transition-state theory on optB88-vdW//r²SCAN+rVV10 run on bare TiN(100) slab, (2,4-dimethylpentadienyl)(ethylcyclopentadienyl)ruthenium adsorbed on a full inhibitor layer of bis(dimethylamino)dimethylsilane (bound by SiMe2(NMe2)2 → SiC4H12N* + C2H6N*; 1.1 per nm²), 1.78 nm² cell, gas at 10 Pa (remark: not checked against measurements; its electronic state is in doubt; with estimated vibrations) finished: base-10 logarithm of the equilibrium fractional coverage of the intact adsorbate at 250 °C, without reactions = -7.4
transition-state theory on optB88-vdW//r²SCAN+rVV10 run on non-crystalline Al2O3 with 7.2 surface OH groups per square nanometer, Mo(CO)6 adsorbed on a full inhibitor layer of benzenethiol (bound by PhSH + OH* → C6H5S* + H2O; 2.7 per nm²), 1.11 nm² cell, gas at 10 Pa (remark: not checked against measurements; one patch of a glass that a learned potential made; the slab has a lower form; with estimated vibrations) finished: base-10 logarithm of the equilibrium fractional coverage of the intact adsorbate at 250 °C, without reactions = -3.0
transition-state theory on rev-vdW-DF2//r²SCAN+rVV10 run on bare W(110), tetrakis(dimethylamido)hafnium adsorbed on a full inhibitor layer of trimethoxy(propyl)silane (bound by Si(nPr)(OMe)3 → SiC5H13O2* + CH2O* + ½ H2; 2.0 per nm²), 1.48 nm² cell, gas at 10 Pa (remark: not checked against measurements; the inhibitors move aside, over an unknown barrier; with estimated vibrations) finished: base-10 logarithm of the equilibrium fractional coverage of the intact adsorbate at 250 °C, without reactions = -9.0
transition-state theory on HSE06-D3(BJ)//r²SCAN+rVV10 run on non-crystalline SiO2 with 4.1 surface OH groups per square nanometer, methoxo(methyl)bis(methylcyclopentadienyl)hafnium adsorbed, 1.45 nm² cell, gas at 10 Pa (remark: not checked against measurements; one patch of a glass that a learned potential made; the reference surface relaxed to a lower form; the slab has a lower form) finished: base-10 logarithm of the equilibrium fractional coverage of the intact adsorbate at 250 °C, without reactions = -0.5